Computed values

oxygen-vacancy–sulfur complex near the interface of an amorphous Al2O3 film on amorphous InGa3Zn2O8, z = 0.3 Å into amorphous InGa3Zn2O8, with z = 0 at interface 1 by TASK (remark: one site in one model; shallow levels aren't counted; the passivant doesn't stay bonded at the defect; includes a wider rearrangement of the stack; a more oxidized form may be more stable; a charge that is stable in HSE06 wasn't tried in r2SCAN; its depth differs with its charge) => stable charge with the Fermi level at the VBM of amorphous InGa3Zn2O8 6 e
In on Hf's site near the interface of amorphous HfO2 on amorphous InGa3Zn2O8, 1.8 Å into the amorphous HfO2 from interface 1, at a site bonded to 6 O by TASK (remark: one site in one model; shallow levels aren't counted) => stable charge with the Fermi level at the VBM of amorphous InGa3Zn2O8 1 e, stable charge with the Fermi level at the CBM of amorphous InGa3Zn2O8 -1 e